Computed values

Calculations on NbPdAl in Cmcm with r²SCAN yield a width of hyperbolic range of 0.00 eV and a mean interband ε2 from 800 to 2500 nm of 37. Calculations on Mn2FeZn in P4mm with r²SCAN yield a width of hyperbolic range of 0.00 eV and a mean interband ε2 from 800 to 2500 nm of 54. Calculations on DyRhIn5 in P4/mmm with r²SCAN yield a width of hyperbolic range of 0.00 eV and a mean interband ε2 from 800 to 2500 nm of 29. Calculations on NbVP in Pnma with r²SCAN yield a width of hyperbolic range of 0.00 eV and a mean interband ε2 from 800 to 2500 nm of 46. With r²SCAN, we obtain for Cu2Zn6Al in C2/m a width of hyperbolic range of 0.00 eV and a mean interband ε2 from 800 to 2500 nm of 54. Calculations on Ca2Cu3Ga in P6_3/mmc with r²SCAN yield a width of hyperbolic range of 0.00 eV and a mean interband ε2 from 800 to 2500 nm of 49. With r²SCAN, we obtain for Mg4Ag in I4/m a width of hyperbolic range of 0.00 eV and a mean interband ε2 from 800 to 2500 nm of 52. Calculations on La5Ag2Au5 in C2/m with r²SCAN yield a width of hyperbolic range of 0.00 eV and a mean interband ε2 from 800 to 2500 nm of 43. Calculations on Mg5Zn in Cm with r²SCAN yield a width of hyperbolic range of 0.00 eV and a mean interband ε2 from 800 to 2500 nm of 82. With r²SCAN, we obtain for BaMgAu2 in R-3m a width of hyperbolic range of 0.00 eV and a mean interband ε2 from 800 to 2500 nm of 24. Calculations on Rh2PdZn4 in I4/mmm with r²SCAN yield a width of hyperbolic range of 0.00 eV and a mean interband ε2 from 800 to 2500 nm of 29. Calculations on SrLaPd4In2 in P-6m2 with r²SCAN yield a width of hyperbolic range of 0.00 eV and a mean interband ε2 from 800 to 2500 nm of 24.